First-principles data

formula	system	method	remark	result
perovskite SrZrO3 with 2 Ca for Sr in 8 formula units	one quasi-random cell, stress-free	LDA	not checked against measurements	excess energy over a mechanical mixture of 0.75 perovskite SrZrO<sub>3</sub> and 0.25 perovskite CaZrO<sub>3</sub> 35.0 meV per formula unit
H⁺ fragment ion production via e⁻ + HNO → NO + H⁺ + 2e⁻ in the gas phase	-	B2GP-PLYP-D3(BJ)//ωB97X-D3(BJ)	not checked against measurements	thermochemical threshold at 0 K 15.41 eV
F interstitial in 5:1:6 (In:Ga:Zn) amorphous In-Ga-Zn oxide	at a site where it rests at charge -1 as a fluoride ion, with F bonded to Ga at 1.98 Å, Zn at 2.10 Å, In at 2.60 Å, Fermi level at the conduction band minimum, against ½F2	HSE06 (relaxed in HSE06)	a learned potential made the glass; not checked against measurements; one site in one model	E<sub>form</sub>, charge state -1 -2.87 eV
amorphous mixed oxide of indium, gallium and zinc in the atomic proportions 3:1:1	O atom (neighbours Zn at 1.94 Å (which has 4 O), Zn at 2.00 Å (4 O), In at 2.11 Å (4 O); 3.22 Å from the defect) at an O vacancy (charge +1; the missing O was bonded to 2 In and 2 Zn; nearest metals Zn at 1.7 Å, In at 2.1 Å, Zn at 2.3 Å, In at 2.4 Å and In at 3.8 Å)	HSE06 on r2SCAN geometries	not checked against measurements; a learned potential made the glass; it may ionize in a larger cell; this form is never the stable one in HSE06	contact hyperfine parameter for O-17 -77.0 MHz; smallest-magnitude ¹⁷O A-tensor principal component -59.0 MHz; ¹⁷O hyperfine coupling A<sub>yy</sub> (intermediate-magnitude principal value) -60.0 MHz; principal value of A(¹⁷O) with the largest magnitude -111 MHz